DFT results

formula, symmetry, functional, remark, result, measured
Zn3PI3, Pm, r2SCAN+rVV10, -, density ρ 4.93 g/cm^3; signed distance to the hull of all other phases (positive above) -4 meV per atom; E_coh 2.39 eV/atom, "Zn3PI3 (disordered defect zincblende, F-43m): density 4.87 g/cm³"
CoNi2O6W, "R3, rhombohedral", r2SCAN, the magnetic order is undecided, magnetization M 0.30 μ_B/atom, -
Na2MoO3S, P21/m, r2SCAN+rVV10, -, minimum optical phonon frequency at q = 0 49 cm⁻¹; highest optical phonon frequency for q → 0 including the nonanalytic term 940 cm⁻¹, -
HgK2O7P2, "C2/c, monoclinic", HSE06, -, computed min. direct gap 4.26 eV, -